* orthorhombic copper manganese telluride (Cu2MnTe4) in No. 74: r²SCAN states at Fermi level with spin-orbit coupling 0.63 per eV per atom